Calculated properties

HSE06-D3(BJ)//r2SCAN+rVV10 predicts that the etch step (*O)2Si(OH)2 + HCl(g) → (*O)2SiCl(OH) + H2O(g) (HCl replacing OH) on α-quartz SiO2(0001) with 9.7 geminal silanols per nm² (1.44 nm² cell) (remark: r2SCAN+rVV10 missed its lab check on barriers; the saddle may be that of another motion) has an activation energy Ea, referenced to the adsorbed state of 1.04 eV, a saddle-point energy relative to the separated reactants of 0.71 eV and an Ea,rev (from the adsorbed products) of 0.83 eV.

PBE0-D3(BJ)//ωB97X-D3(BJ) predicts that gaseous Rh(CH3O)Cl2 has a triplet energy relative to the singlet state of 2.0 kJ/mol.

LAK ΔSCF on r2SCAN geometries gives an O atom (neighbours Ga at 1.85 Å (which has 5 O), Ga at 1.88 Å (4 O), Ga at 1.90 Å (4 O); 2.42 Å from the defect) at an O vacancy holding one H (charge -1; as H on metal; the missing O was bonded to 4 Ga; nearest metals Ga at 1.9 Å, Ga at 2.1 Å, Ga at 2.2 Å, Ga at 2.3 Å and Ga at 3.2 Å) in Ga₂O₃ in the amorphous state (remark: not checked against measurements; a learned potential made the glass; metals trap two of the electrons, and in HSE06 such forms are almost never as stable as charge +1; without the cell's charged background, about 0.2 eV higher per unit of positive charge) a core-electron binding energy shift ΔCEBE of O 1s from the O mean in the defect-free film of 0.54 eV.

a collision-limit estimate on ωB97M-V//PBE0-D3(BJ) gives the gas-phase reaction Ta(NEt)(NEt2)3 → Ta(NEt)(NEt2)2 + NEt2 (remark: not checked against measurements) a log10 of the upper limit to the high-pressure-limit rate constant (s⁻¹) at 200 °C of -20.9, a log10 of the upper limit to the high-pressure-limit rate constant (s⁻¹) at 300 °C of -13.6 and a log10 of the upper limit to the high-pressure-limit rate constant (s⁻¹) at 400 °C of -8.5.

DD-RSH-CAM gives Ru on Al's site in InAl7N8 in Cm (an ordered alloy, on the 4b site with 4 N neighbours at a mean 1.90 Å) an emission FWHM at 300 K for hole capture in charge state 0 of 0.61 eV.

r2SCAN ΔSCF on r2SCAN+rVV10 geometries gives an Al atom (in C4H10Al; bonded to 2 C, and to Ge of the surface) of reacted AlEt3 (split into C4H10Al (on Ge) and C2H5 (on Si)) on Si₀.₅Ge₀.₅(100)-(2×1) slab whose dimer atoms each carry one H (coverage = 0.82/nm2) (remark: not checked against measurements; one random arrangement of the alloy; other products may be lower) an Al 2p3/2 core-level shift relative to Al bonded to 3 C in gas-phase AlEt3 of -0.99 eV, an initial-state part of the Al 2p3/2 shift (relative to Al bonded to 3 C in gaseous AlEt3) of 1.07 eV and a final-state (screening) part of the Al 2p3/2 shift (relative to Al bonded to 3 C in gaseous AlEt3) of -2.06 eV.

PBEsol gives wz-GaN with a cation-site Dy concentration of 25% (zero stress, one Ga₃₆Dy₁₂N₄₈ SQS supercell, best unconstrained minimum-energy path found for switching 48 f.u.) (remark: not checked against measurements) an energy barrier to polarisation reversal, ΔEb of 85.6 meV per formula unit.

r2SCAN-D4//ωB97X-D3(BJ) gives the gas-phase dissociation RhClBr → RhBr + Cl (remark: not checked against measurements) a bond dissociation energy D_0 of 3.41 eV.